Simulation summary

- AlTi2C MAX phase: HSE03 theoretical band-gap energy 0.0 eV [expt.: band gap 0 eV (MAX phase, a metal, no gap)]
- Sn3SeTe2 [P-3m1], +0.5% strain applied along the [0001] axis: LAK volume per atom 33 Å³/atom